Simulation summary

According to r²SCAN+rVV10, orthorhombic BaIn₂Br₄ in Pmn2₁, orthorhombic has an enthalpy of formation of -1.5 eV atom⁻¹.

At the phonons alone in r²SCAN, at 300 K level, Ti2CdC in P63/mmc shows a r2SCAN electron mean free path at 300 K of 9.4 nm.

According to r2SCAN, Rb4Ta3SbO12 in R3m has a density ρ of 7.59 g/cc, a signed distance to the hull of all other phases (positive above) of 39 meV atom⁻¹ and an energy of cohesion of 5.71 eV atom⁻¹.

At the r²SCAN, for the best-conducting or the mean polarisation level, hexagonal CaSc₂B₆ in P6/mmm, hexagonal shows a lowest plasmon resonance energy (max-conductivity or avg. polarization) of 18.84 eV.